First-principles data

Calculations on C15 CaRh2 with r²SCAN+rVV10 (remark: the magnetic order is undecided) yield a net magnetic moment μ of 0.15 Bohr magnetons per atom.

Calculations on Sc8TiN6 (space group R-3) with r²SCAN+rVV10 yield a net magnetic moment μ of 0.00 Bohr magnetons per atom.

Calculations on Mo5Te2Se6 (space group Cmce, orthorhombic) with r²SCAN+D4 yield a net magnetic moment μ of 0.46 Bohr magnetons per atom.

Calculations on LaZrRh (space group I4/mmm, tetragonal) with r²SCAN+rVV10 yield a net magnetic moment μ of 0.00 Bohr magnetons per atom.

Calculations on Bi12NiTa3O28 (space group P1, triclinic) with r2SCAN meta-GGA (remark: the magnetic order is undecided) yield a net magnetic moment μ of 0.02 Bohr magnetons per atom.

With r2SCAN meta-GGA, we obtain for Mo3FeB3 (space group Cmcm, orthorhombic) a net magnetic moment μ of 0.24 Bohr magnetons per atom.

Calculations on NbAlB4 (space group P6/mmm, hexagonal) with r²SCAN+rVV10 yield a net magnetic moment μ of 0.00 Bohr magnetons per atom.

With r2SCAN meta-GGA, we obtain for NdPt3Al2 (space group P6/mmm) (remark: 4f moments left out) a net magnetic moment μ of 0.00 Bohr magnetons per atom.